DFT results

## Hf₂WO₄(PO₄)₂ (Pbcn)
DFT-r2SCAN results
per-atom electron population of the occupied O(2p) states: 4.9
barycentre of the filled part of the O 2p band referenced to the valence band edge Ev: -2.56 eV

## MgZnS2 (R3m)
DFT-r2SCAN results
incompressibility: 68 GPa

## Mg3Rh4As (I4/mmm)
DFT-r2SCAN results
modulus of rigidity: 79.6 GPa
E-modulus: 203 GPa
Poisson ratio: 0.28
crystal density: 8.14 g/cm³
modulus of hydrostatic compression: 151 GPa
universal anisotropy index A^U: 0.02

## MgTiSiO5 (P1)
DFT-HSE06 results
computed lowest direct bandgap: 4.64 eV
computed electronic band gap Eg with SOC included: 4.58 eV